Computed values

N on O's site in amorphous InGaZnO4 of low density (5.53 g/cm³) (charge +1, as N bonded to an O, with O bonded to Zn at 1.95 Å, In at 2.12 Å, and N bonded to Zn at 1.96 Å, Zn at 1.98 Å, In at 2.10 Å) was studied in r²SCAN (remark: a learned potential made the glass), where its O–N bond length equals 1.493 Å, its highest local vibrational mode frequency of the defect (harmonic, frozen host) equals 841 cm^-1, its QTAIM charge of that O atom equals -0.87 e and its QTAIM charge of that N atom equals -0.87 e.